Task: estimate the r²SCANh result for RbK₂LaCl₆ [R3, rhombohedral] (uniaxial strain ∥ [0001]: +4.5%).
Answer: calculated minimum direct energy gap 6.703 eV

Task: estimate the HSE result for ordered Cd₀.₂₅Hg₀.₂₅Zn₀.₅Te [P4̄m2, tetragonal].
Answer: calculated minimum direct energy gap 1.273 eV